Within r2SCAN, Al1 Bi2 O6 Sc1 (space group R3) (remark: doubtful: it includes the strain energy of another functional's geometry) is found to have a ΔE_mix vs. R3c BiAlO₃ and R3c BiScO₃ of 10.31 meV atom⁻¹.